FeB-type MnB (Pnma, orthorhombic), (100)-plane biaxial strain: +1% by r²SCAN → lowest zone-center optical phonon frequency (negative if imaginary) 247.6 cm⁻¹